Simulation summary

- neodymium erbium sulfide (NdEr3S6) [P21/m], interstitial Er (Er_{i}), under the most favorable growth conditions for the defect: r²SCAN with HSE06 band edges (remark: further charges may be stable) formation energy with Fermi level in mid gap -0.06 eV
- CuScHfSe4 [Imma], Cu on Sc's site, in the growth that favours it most: r²SCAN with HSE06 band edges (remark: further charges may be stable) formation energy with Fermi level in mid gap 1.02 eV
- magnesium zinc oxide (Mg5ZnO6) [C2/m], vacancy on the Mg sublattice (V_{Mg}), Wyckoff position 4g (0, 0.33, 0), chemical potential limit giving the lowest defect formation energy: r²SCAN with HSE06 band edges (remark: further charges may be stable) formation energy with Fermi level in mid gap 0.64 eV
- GaAlSb2 [R3m], O on Sb's site, site 3a at 0 0 0.12, in the growth that favours it most: r²SCAN+rVV10 with HSE06 band edges (remark: further charges may be stable) formation energy with Fermi level in mid gap 3.25 eV
- Al3BC3 [P63cm], interstitial H (H_{i}), under the most favorable growth conditions for the defect: r²SCAN with HSE06 band edges (remark: further charges may be stable) formation energy with Fermi level in mid gap 1.69 eV
- bismuth germanate [I-43d], interstitial Ge (Ge_{i}), under the most favorable growth conditions for the defect: r²SCAN with HSE06 band edges formation energy with Fermi level in mid gap 2.96 eV
- Ba2Ge2Te5 [Pna21], Te vacancy, site 4a at 0.08 0.7 0.55, in the growth that favours it most: r²SCAN+rVV10 with HSE06 band edges (remark: further charges may be stable; From another starting structure this defect rearranged the whole cell, so a lower form exists, its energies are upper limits, and its levels may be wrong) formation energy with Fermi level in mid gap 0.79 eV
- barium arsenate [R-3m], interstitial As (As_{i}), under the most favorable growth conditions for the defect: r²SCAN with HSE06 band edges formation energy with Fermi level in mid gap 4.16 eV
- dysprosium aluminum chloride (DyAl3Cl12) [P3112], O replacing Cl (O_{Cl}), growth environment most conducive to this defect, lattice site 6c (0.28, 0.13, 0.38): r²SCAN+rVV10 with HSE06 band edges formation energy with Fermi level in mid gap 1.27 eV
- Ag2Al2SeS3 [C2], Sr on Ag's site, in the growth that favours it most: r²SCAN with HSE06 band edges formation energy with Fermi level in mid gap 1.48 eV
- magnesium cadmium selenide (Mg2Cd3Se5) [I-4m2], Cd on the Mg site (Cd_{Mg}), under the most favorable growth conditions for the defect: r²SCAN+rVV10 with HSE06 band edges formation energy with Fermi level in mid gap -0.01 eV
- barium lanthanum oxide (BaLa2O4) [Pnma], F replacing O (F_{O}), growth environment most conducive to this defect, lattice site 4c (0.07, 0.25, 0.58): r²SCAN with HSE06 band edges (remark: further charges may be stable) formation energy with Fermi level in mid gap -1.19 eV
- Na2CaP2S6·8H2O [C2/c], F replacing O (F_{O}), at (0.01, 0.04, 0.65), Wyckoff 8f, μi from equilibrium with the crystal's decomposition phases: r²SCAN+rVV10 with HSE06 band edges formation energy with Fermi level in mid gap 1.86 eV
- CuInSeS [Cc], Mg on In's site, in the growth that favours it most: r²SCAN with HSE06 band edges formation energy with Fermi level in mid gap 0.46 eV
- layered perovskite lanthanum dititanate [P21], Ho replacing La (Ho_{La}), Wyck. 2a, frac. coords. 0.28 0.1 0.61, most defect-favoring growth limit: r²SCAN with HSE06 band edges (remark: further charges may be stable) formation energy with Fermi level in mid gap 0.30 eV
- double perovskite barium indium tantalate, vacancy on the Ta sublattice (V_{Ta}), under the most favorable growth conditions for the defect: r²SCAN with HSE06 band edges (remark: further charges may be stable) formation energy with Fermi level in mid gap 1.98 eV
- indium aluminum antimonide (InAlSb2) [R3m], interstitial Al (Al_{i}), under the most favorable growth conditions for the defect: r²SCAN+rVV10 with HSE06 band edges (remark: further charges may be stable) formation energy with Fermi level in mid gap 2.64 eV
- CdTe [P6422], Cd on Te's site, in the growth that favours it most: r²SCAN+rVV10 with HSE06 band edges (remark: further charges may be stable; From another starting structure this defect rearranged the whole cell, so a lower form exists, its energies are upper limits, and its levels may be wrong) formation energy with Fermi level in mid gap 1.15 eV
- zirconium triselenide [P21/m], As replacing Se (As_{Se}), Wyckoff site 2e at 0.61, 0.25, 0.83, growth conditions giving the lowest defect formation energy: r²SCAN+rVV10 with HSE06 band edges formation energy with Fermi level in mid gap 1.13 eV
- Al4Sb3As [P-43m], As on the Sb site (As_{Sb}), under the most favorable growth conditions for the defect: r²SCAN+rVV10 with HSE06 band edges formation energy with Fermi level in mid gap 0.04 eV
- YAG (YAG), vacancy on the Y sublattice (V_{Y}), under the most favorable growth conditions for the defect: r²SCAN with HSE06 band edges formation energy with Fermi level in mid gap 2.86 eV
- yttrium aluminum nitride (YAl7N8) [Cm], O replacing N (O_{N}), 4b (0.03 0.27 0.2), allowed μi giving the lowest defect E_form: r²SCAN with HSE06 band edges formation energy with Fermi level in mid gap -0.10 eV
- magnesium molybdenum nitride (MgMoN2) [P63/mmc], Al replacing Mg (Al_{Mg}), under the most favorable growth conditions for the defect: r²SCAN with HSE06 band edges (remark: further charges may be stable) formation energy with Fermi level in mid gap 0.93 eV
- K2Ca6Si4O15 [P2/c], K vacancy, in the growth that favours it most: r²SCAN with HSE06 band edges (remark: further charges may be stable) formation energy with Fermi level in mid gap -0.04 eV